Within r²SCAN, Hf3ZrSi2 (Cmmm) is found to have a mean energy of a set of vacancies of 3.51 eV. BaSr2RhBO2N (No. 129) was studied in r²SCAN+rVV10, where its formation energy equals -1.93 eV per atom. full-Heusler Fe2NbGa (No. 225) was studied in r²SCAN+rVV10, where its formation energy equals -0.15 eV per atom. LiMgB3C3 (No. 167) was studied in r²SCAN, where its volume equals 8.8 Å³ per atom. lanthanum(III) tungstate (No. 15) was studied in HSE, where its calculated least direct gap equals 5.47 eV, its calculated band gap with spin-orbit coupling equals 5.36 eV, its density equals 6.50 g/cm³ and its energy above competing phases equals -19 meV/atom. In the lab, it shows a density of 6570 kg/m³. Within r²SCAN, PaBO4 (No. 141) is found to have a formation energy of -3.29 eV per atom. RbAgTe (Pmma) was studied in HSE, where its calculated band gap equals 2.02 eV. Within r²SCAN, Sc3Ni6Si2 (No. 229) is found to have a volume of 13.6 Å³ per atom. Within HSE, ordered Mg1.5Hg0.5OF2 (No. 63) is found to have a volume of 14.7 Å³ per atom. LiNbO3-type zinc metatitanate (No. 161) was studied in HSE, where its magnetic moment equals 0.00 μB per atom. Interstitial N in Ti15Ga5Sn4 (Ima2) was studied in r²SCAN, where its binding energy of one added N atom equals 2.17 eV, its volume that one added N atom takes up equals 9.3 Å³ and its change of the cell's net moment with one N atom added equals 3.96 μB. Within HSE06+D3, TlBi3In7SbS18 (No. 6) is found to have a formation energy of -0.55 eV per atom.